Relaxed structures from a DFT study of interstitial N at the C core of the 90° Shockley partial in SiC (F-43m)

They can include metastable forms and reference structures, such as a clean host or a free molecule. Learned potentials proposed many of the starting structures, and made any amorphous part.

The defect in the perfect supercell (C288NSi288, charge +1), relaxed in r2SCAN:
577
Lattice="16.0065 -15.0911 0 16.0065 15.0911 0 0 0 12.3218" pbc="T T T"
Si 17.785 -12.576 0
C 17.784 -10.69 0.001
Si 14.226 -10.062 -0.001
Si 19.561 -10.06 0.002
C 14.225 -8.177 0
C 19.559 -8.174 0.003
Si 10.671 -7.545 -0.001
Si 16.002 -7.548 0.001
Si 21.333 -7.543 0.005
C 10.67 -5.66 0
C 15.999 -5.662 0.002
C 21.309 -5.656 0.003
N 26.1 -5.249 0.001
Si 12.447 -5.033 0.001
Si 17.772 -5.031 0.002
Si 23.064 -5.014 0.006
C 7.116 -3.142 -0.001
C 12.448 -3.147 0.001
C 17.778 -3.145 0.002
C 23.102 -3.131 0
Si 8.894 -2.517 0.001
Si 14.226 -2.52 0.002
Si 19.552 -2.511 0.002
C 3.56 -0.626 -0.001
C 8.893 -0.63 0.002
C 14.228 -0.634 0.002
C 19.558 -0.626 0.001
Si 5.338 0.002 0
Si 10.672 -0.008 0.003
Si 16.005 -0.004 0.002
Si 21.334 0.008 -0.001
C 5.337 1.89 0.002
C 10.673 1.88 0.004
C 16.007 1.883 0.002
C 21.339 1.892 -0.001
Si 7.116 2.514 0.003
Si 12.457 2.493 0.004
Si 17.785 2.514 0
C 7.117 4.407 0.005
C 12.46 4.378 0.007
C 17.788 4.401 -0.001
Si 8.895 5.019 0.01
Si 14.239 5.014 0.002
C 8.924 6.936 0.017
C 14.244 6.906 0
C 11.175 9.077 0
Si 10.768 7.292 0.051
Si 15.115 -12.578 1.539
C 15.115 -10.693 1.54
C 20.452 -10.689 1.543
Si 11.559 -10.06 1.539
Si 16.893 -10.063 1.541
C 11.559 -8.175 1.539
C 16.891 -8.177 1.542
C 22.228 -8.172 1.544
Si 8.005 -7.543 1.539
Si 13.336 -7.547 1.54
Si 18.666 -7.547 1.543
C 8.005 -5.658 1.539
C 13.335 -5.662 1.541
C 18.658 -5.66 1.544
Si 9.782 -5.031 1.54
Si 15.111 -5.033 1.542
Si 20.426 -5.027 1.548
C 4.45 -3.142 1.539
C 9.782 -3.145 1.541
C 15.114 -3.147 1.542
C 20.44 -3.141 1.543
Si 6.228 -2.514 1.54
Si 11.56 -2.52 1.542
Si 16.889 -2.517 1.542
Si 22.212 -2.503 1.546
Si 27.555 -2.529 1.536
C 0.89 -0.629 1.537
C 6.225 -0.628 1.541
C 11.56 -0.633 1.543
C 16.893 -0.631 1.542
C 22.223 -0.62 1.541
C 27.56 -0.641 1.53
Si 2.67 0.002 1.539
Si 8.004 -0.003 1.542
Si 13.34 -0.011 1.544
Si 18.669 0.002 1.541
Si 23.996 0.021 1.541
Si 29.341 -0.003 1.536
C 2.668 1.887 1.54
C 8.003 1.884 1.543
C 13.343 1.874 1.547
C 18.673 1.887 1.54
C 24.004 1.899 1.539
C 29.342 1.882 1.537
Si 4.446 2.516 1.542
Si 9.782 2.501 1.546
Si 15.12 2.506 1.544
Si 20.45 2.52 1.539
Si 25.785 2.521 1.537
C 15.123 4.394 1.544
C 20.453 4.405 1.538
C 25.787 4.404 1.538
Si 6.221 5.031 1.546
Si 16.902 5.027 1.541
Si 22.231 5.036 1.538
C 16.905 6.915 1.54
C 22.233 6.921 1.538
Si 18.684 7.546 1.539
C 18.686 9.433 1.539
Si 15.174 10.06 1.55
Si 20.462 10.063 1.539
C 15.123 11.943 1.534
Si 16.906 12.579 1.536
Si 24.001 -7.54 1.559
C 23.898 -5.652 1.586
Si 25.578 -4.929 1.647
C 25.742 -3.085 1.562
C 9.787 4.39 1.55
Si 11.586 4.956 1.578
C 11.616 6.817 1.612
Si 13.378 7.51 1.557
C 13.404 9.408 1.562
C 10.647 9.432 3.02
C 16.005 -13.207 3.079
Si 17.784 -12.577 3.08
C 12.448 -10.691 3.079
C 17.782 -10.691 3.081
Si 14.226 -10.063 3.08
Si 19.559 -10.062 3.083
C 8.893 -8.173 3.079
C 14.225 -8.177 3.081
C 19.556 -8.176 3.084
Si 10.671 -7.545 3.079
Si 16.001 -7.548 3.082
Si 21.329 -7.545 3.088
C 10.67 -5.66 3.08
C 15.998 -5.662 3.083
C 21.297 -5.658 3.1
Si 7.118 -5.029 3.079
Si 12.447 -5.033 3.081
Si 17.771 -5.031 3.085
Si 23.049 -5.02 3.121
C 7.115 -3.143 3.08
C 12.448 -3.147 3.082
C 17.777 -3.145 3.083
C 23.096 -3.132 3.093
C 28.451 -3.149 3.069
Si 3.562 -2.513 3.079
Si 8.894 -2.517 3.081
Si 14.225 -2.52 3.083
Si 19.551 -2.511 3.084
Si 24.864 -2.473 3.106
C 3.558 -0.627 3.079
C 8.893 -0.63 3.082
C 14.228 -0.635 3.084
C 19.557 -0.626 3.081
C 24.884 -0.603 3.086
C 30.231 -0.633 3.075
Si 0 -0.001 3.078
Si 5.337 0.001 3.081
Si 10.671 -0.008 3.084
Si 16.005 -0.004 3.083
Si 21.332 0.008 3.081
Si 26.672 0.003 3.076
C 5.335 1.887 3.082
C 10.674 1.879 3.087
C 16.008 1.882 3.083
C 21.338 1.892 3.079
C 26.675 1.886 3.076
Si 7.113 2.513 3.084
Si 12.459 2.488 3.096
Si 17.785 2.514 3.081
Si 23.115 2.526 3.079
Si 28.454 2.515 3.078
C 7.114 4.402 3.084
C 12.469 4.364 3.11
C 17.788 4.401 3.081
C 23.119 4.408 3.078
Si 8.892 5.023 3.088
Si 14.242 5.012 3.092
Si 19.566 5.032 3.079
Si 24.898 5.034 3.078
C 8.89 6.915 3.087
C 14.249 6.901 3.095
C 19.568 6.918 3.079
Si 10.667 7.526 3.084
Si 16.025 7.538 3.086
Si 21.347 7.549 3.078
C 16.03 9.426 3.088
C 21.347 9.435 3.079
Si 12.448 10.063 3.059
Si 17.805 10.062 3.082
C 17.789 11.947 3.078
Si 14.229 12.575 3.074
Si 15.116 -12.577 4.619
C 15.115 -10.692 4.62
C 20.452 -10.689 4.623
Si 11.559 -10.06 4.619
Si 16.893 -10.062 4.622
C 11.559 -8.175 4.62
C 16.891 -8.177 4.623
C 22.227 -8.172 4.625
Si 8.006 -7.543 4.619
Si 13.336 -7.548 4.621
Si 18.666 -7.546 4.625
Si 24.002 -7.545 4.629
C 8.006 -5.657 4.619
C 13.334 -5.662 4.622
C 18.655 -5.66 4.629
C 23.995 -5.655 4.627
Si 9.783 -5.031 4.62
Si 15.11 -5.034 4.623
Si 20.423 -5.026 4.635
Si 25.771 -5.025 4.618
C 4.449 -3.142 4.619
C 9.782 -3.144 4.621
C 15.113 -3.148 4.623
C 20.437 -3.14 4.627
C 25.778 -3.139 4.616
Si 6.228 -2.514 4.62
Si 11.56 -2.519 4.623
Si 16.888 -2.517 4.623
Si 22.209 -2.501 4.629
Si 27.562 -2.513 4.614
C 0.888 -0.63 4.618
C 6.226 -0.627 4.621
C 11.561 -0.633 4.625
C 16.893 -0.631 4.622
C 22.22 -0.618 4.623
C 27.562 -0.63 4.614
Si 2.668 0 4.62
Si 8.004 -0.001 4.622
Si 13.341 -0.011 4.628
Si 18.668 0.002 4.621
Si 23.996 0.019 4.624
Si 29.343 0 4.616
C 2.667 1.886 4.62
C 8.004 1.887 4.624
C 13.345 1.872 4.633
C 18.673 1.887 4.62
C 24.003 1.899 4.62
C 29.343 1.884 4.618
Si 4.445 2.515 4.622
Si 9.783 2.511 4.625
Si 15.122 2.506 4.627
Si 20.45 2.521 4.619
Si 25.785 2.519 4.617
C 9.784 4.401 4.627
C 15.127 4.393 4.629
C 20.454 4.405 4.618
C 25.787 4.403 4.618
Si 6.222 5.03 4.625
Si 11.564 5.022 4.63
Si 16.904 5.026 4.623
Si 22.231 5.038 4.618
C 11.561 6.919 4.628
C 16.907 6.913 4.623
C 22.234 6.921 4.618
Si 13.344 7.541 4.622
Si 18.684 7.545 4.62
C 13.33 9.429 4.605
C 18.685 9.432 4.62
Si 15.12 10.06 4.614
Si 20.462 10.063 4.62
C 15.116 11.944 4.614
Si 16.898 12.576 4.617
C 16.006 -13.206 6.159
Si 17.785 -12.576 6.161
C 12.448 -10.691 6.159
C 17.784 -10.69 6.162
Si 14.226 -10.062 6.16
Si 19.561 -10.06 6.163
C 8.893 -8.172 6.159
C 14.225 -8.177 6.161
C 19.56 -8.173 6.165
Si 10.671 -7.545 6.16
Si 16.001 -7.548 6.163
Si 21.335 -7.543 6.166
C 10.67 -5.66 6.161
C 15.996 -5.662 6.164
C 21.331 -5.655 6.166
Si 7.12 -5.028 6.159
Si 12.447 -5.033 6.162
Si 17.767 -5.03 6.165
Si 23.106 -5.022 6.166
C 7.117 -3.142 6.16
C 12.448 -3.147 6.163
C 17.774 -3.144 6.164
C 23.109 -3.136 6.161
C 28.453 -3.144 6.154
Si 3.561 -2.513 6.158
Si 8.894 -2.515 6.161
Si 14.226 -2.522 6.164
Si 19.547 -2.509 6.163
Si 24.886 -2.505 6.156
C 3.558 -0.627 6.16
C 8.894 -0.627 6.162
C 14.229 -0.637 6.165
C 19.555 -0.624 6.162
C 24.891 -0.62 6.156
C 30.233 -0.63 6.157
Si 0 0.001 6.158
Si 5.337 0.001 6.161
Si 10.672 -0.003 6.164
Si 16.006 -0.006 6.163
Si 21.329 0.012 6.16
Si 26.672 0.005 6.156
C 5.336 1.888 6.162
C 10.673 1.886 6.165
C 16.011 1.88 6.163
C 21.337 1.895 6.159
C 26.675 1.888 6.157
Si 7.114 2.516 6.164
Si 12.453 2.509 6.167
Si 17.787 2.513 6.161
Si 23.113 2.531 6.157
Si 28.454 2.516 6.158
C 7.114 4.404 6.165
C 12.453 4.402 6.169
C 17.792 4.399 6.16
C 23.118 4.412 6.158
Si 8.892 5.03 6.167
Si 14.234 5.025 6.163
Si 19.569 5.032 6.159
Si 24.898 5.035 6.158
C 8.892 6.92 6.168
C 14.232 6.915 6.161
C 19.572 6.917 6.158
Si 10.67 7.545 6.169
Si 16.014 7.543 6.158
Si 21.349 7.549 6.158
C 10.667 9.435 6.161
C 16.008 9.43 6.152
C 21.351 9.435 6.157
Si 12.45 10.063 6.152
Si 17.792 10.062 6.155
C 17.787 11.947 6.156
Si 14.229 12.577 6.155
Si 15.117 -12.575 7.699
C 15.116 -10.691 7.701
C 20.453 -10.687 7.704
Si 11.559 -10.059 7.699
Si 16.894 -10.061 7.702
C 11.559 -8.175 7.7
C 16.893 -8.176 7.703
C 22.231 -8.17 7.707
Si 8.006 -7.542 7.699
Si 13.336 -7.547 7.702
Si 18.669 -7.545 7.704
Si 24.006 -7.542 7.707
C 8.006 -5.657 7.7
C 13.334 -5.662 7.702
C 18.66 -5.659 7.702
C 24.002 -5.652 7.706
Si 9.783 -5.03 7.701
Si 15.11 -5.034 7.704
Si 20.429 -5.025 7.698
Si 25.778 -5.016 7.704
C 4.451 -3.141 7.698
C 9.782 -3.144 7.702
C 15.113 -3.148 7.704
C 20.439 -3.139 7.7
C 25.78 -3.131 7.696
Si 6.229 -2.513 7.7
Si 11.56 -2.518 7.702
Si 16.888 -2.517 7.704
Si 22.21 -2.5 7.694
Si 27.564 -2.508 7.692
C 0.89 -0.629 7.698
C 6.226 -0.626 7.701
C 11.561 -0.631 7.703
C 16.893 -0.631 7.704
C 22.221 -0.616 7.696
C 27.563 -0.626 7.697
Si 2.67 0.002 7.7
Si 8.005 0.001 7.702
Si 13.34 -0.008 7.702
Si 18.668 0.002 7.702
Si 23.995 0.026 7.687
Si 29.345 0.002 7.697
C 2.668 1.888 7.701
C 8.005 1.889 7.704
C 13.344 1.878 7.702
C 18.674 1.888 7.702
C 24.002 1.904 7.693
C 29.344 1.886 7.698
Si 4.447 2.517 7.702
Si 9.784 2.514 7.705
Si 15.122 2.507 7.701
Si 20.45 2.521 7.7
Si 25.785 2.522 7.697
C 9.784 4.405 7.708
C 15.126 4.394 7.698
C 20.454 4.406 7.7
C 25.787 4.405 7.698
Si 6.224 5.032 7.705
Si 11.563 5.03 7.708
Si 16.904 5.026 7.698
Si 22.232 5.038 7.699
C 11.561 6.927 7.716
C 16.908 6.913 7.692
C 22.234 6.922 7.699
Si 13.346 7.544 7.699
Si 18.686 7.546 7.695
C 13.338 9.432 7.694
C 18.691 9.432 7.689
Si 15.127 10.061 7.691
Si 20.465 10.064 7.694
C 15.119 11.946 7.695
Si 16.901 12.578 7.696
C 16.007 -13.204 9.24
Si 17.786 -12.575 9.241
C 12.449 -10.689 9.24
C 17.785 -10.689 9.242
Si 14.227 -10.061 9.241
Si 19.563 -10.06 9.244
C 8.893 -8.172 9.24
C 14.226 -8.176 9.242
C 19.562 -8.173 9.246
Si 10.671 -7.545 9.241
Si 16.002 -7.547 9.243
Si 21.337 -7.542 9.246
C 10.67 -5.659 9.241
C 15.999 -5.661 9.243
C 21.312 -5.654 9.236
Si 7.119 -5.028 9.239
Si 12.447 -5.032 9.242
Si 17.772 -5.03 9.243
Si 23.069 -5.012 9.217
C 7.116 -3.142 9.24
C 12.448 -3.146 9.243
C 17.777 -3.144 9.243
C 23.101 -3.126 9.23
C 28.457 -3.141 9.235
Si 3.565 -2.511 9.238
Si 8.894 -2.515 9.242
Si 14.225 -2.52 9.243
Si 19.551 -2.511 9.241
Si 24.865 -2.452 9.201
C 3.56 -0.625 9.24
C 8.893 -0.628 9.243
C 14.228 -0.634 9.243
C 19.558 -0.626 9.242
C 24.882 -0.588 9.222
C 30.235 -0.628 9.238
Si 0.002 0.002 9.238
Si 5.338 0.003 9.241
Si 10.672 -0.005 9.243
Si 16.005 -0.004 9.243
Si 21.333 0.009 9.239
Si 26.672 0.011 9.234
C 5.338 1.89 9.243
C 10.674 1.884 9.244
C 16.008 1.883 9.242
C 21.339 1.893 9.24
C 26.676 1.892 9.238
Si 7.115 2.517 9.244
Si 12.456 2.497 9.239
Si 17.786 2.515 9.242
Si 23.115 2.527 9.237
Si 28.455 2.518 9.238
C 7.117 4.407 9.247
C 12.464 4.383 9.234
C 17.789 4.401 9.24
C 23.119 4.409 9.239
Si 8.894 5.03 9.248
Si 14.243 5.016 9.235
Si 19.567 5.033 9.239
Si 24.898 5.035 9.239
C 14.251 6.903 9.226
C 19.569 6.919 9.238
Si 16.03 7.54 9.229
Si 21.347 7.55 9.238
C 16.049 9.428 9.211
C 21.348 9.435 9.237
Si 12.467 10.072 9.238
Si 17.815 10.063 9.225
C 17.794 11.949 9.235
Si 14.235 12.58 9.234
C 8.896 6.924 9.252
Si 10.669 7.546 9.263
C 10.663 9.454 9.303
Si 25.623 -4.866 10.676
C 25.744 -3.041 10.736
C 13.452 9.413 10.709
Si 15.197 10.062 10.743
Si 15.117 -12.575 10.78
C 15.116 -10.691 10.781
C 20.456 -10.685 10.785
Si 11.559 -10.059 10.78
Si 16.894 -10.062 10.782
C 11.559 -8.175 10.781
C 16.892 -8.176 10.783
C 22.24 -8.164 10.792
Si 8.005 -7.543 10.78
Si 13.337 -7.547 10.782
Si 18.668 -7.545 10.784
Si 24.019 -7.529 10.786
C 8.005 -5.657 10.78
C 13.335 -5.661 10.783
C 18.66 -5.659 10.783
C 23.939 -5.635 10.76
Si 9.782 -5.031 10.781
Si 15.111 -5.033 10.783
Si 20.428 -5.025 10.781
C 4.451 -3.141 10.779
C 9.782 -3.144 10.782
C 15.114 -3.147 10.784
C 20.441 -3.14 10.782
Si 6.229 -2.513 10.781
Si 11.56 -2.519 10.783
Si 16.889 -2.516 10.784
Si 22.213 -2.502 10.776
Si 27.559 -2.508 10.762
C 0.893 -0.626 10.778
C 6.226 -0.626 10.782
C 11.561 -0.632 10.784
C 16.893 -0.63 10.784
C 22.223 -0.619 10.779
C 27.564 -0.627 10.778
Si 2.672 0.004 10.78
Si 8.005 -0.001 10.783
Si 13.34 -0.009 10.783
Si 18.669 0.002 10.782
Si 23.996 0.023 10.774
Si 29.344 0.003 10.776
C 2.67 1.889 10.781
C 8.005 1.887 10.784
C 13.343 1.876 10.783
C 18.673 1.888 10.782
C 24.004 1.901 10.778
C 29.344 1.886 10.779
Si 4.448 2.518 10.783
Si 9.783 2.506 10.786
Si 15.121 2.507 10.783
Si 20.45 2.52 10.78
Si 25.785 2.522 10.778
C 9.788 4.399 10.788
C 15.123 4.395 10.781
C 20.453 4.405 10.78
C 25.787 4.405 10.78
Si 6.226 5.036 10.786
Si 11.581 4.978 10.772
Si 16.903 5.027 10.78
Si 22.231 5.037 10.779
C 11.606 6.864 10.759
C 16.905 6.915 10.777
C 22.233 6.921 10.779
Si 13.387 7.521 10.764
Si 18.685 7.547 10.777
C 18.688 9.434 10.775
Si 20.464 10.064 10.778
C 15.132 11.947 10.772
Si 16.91 12.582 10.776
C 16.005 -13.207 12.32
C 12.448 -10.69 12.32
C 8.892 -8.172 12.32
Si 7.118 -5.029 12.321
C 28.45 -3.179 12.305
Si 3.565 -2.511 12.32
Si 24.864 -2.467 12.316
C 24.884 -0.6 12.319
C 30.232 -0.633 12.316
Si 0.003 0 12.318
Si 26.672 0.007 12.317
C 26.675 1.889 12.319
Si 23.115 2.526 12.32
Si 28.454 2.517 12.319
C 23.119 4.409 12.32
Si 19.566 5.033 12.32
Si 24.898 5.035 12.32
C 19.568 6.919 12.319
Si 16.027 7.542 12.319
Si 21.346 7.549 12.32
C 16.033 9.431 12.314
C 21.347 9.435 12.32
Si 12.722 10.055 12.27
Si 17.809 10.063 12.317
C 17.793 11.949 12.318
Si 14.241 12.579 12.312
